Calculated properties

| crystal | symmetry | system | functional | distance between Ti and its nearest neighbor S in the +2 charge state [Å] | Δr(Ti) from the lattice site, q = +2 [Å] | distance between Ti and its nearest neighbor S in the +1 charge state [Å] | Δr(Ti) from the lattice site, q = +1 [Å] | distance between Ti and its nearest neighbor S in the 0 charge state [Å] | Δr(Ti) from the lattice site, q = 0 [Å] |
|---|---|---|---|---|---|---|---|---|---|
| Zn4SeS3 | P-43m | Ti_Zn defect, an ordered alloy | HSE06 hybrid DFT | 2.28 | 0.03 | 2.36 | 0.05 | 2.43 | 0.04 |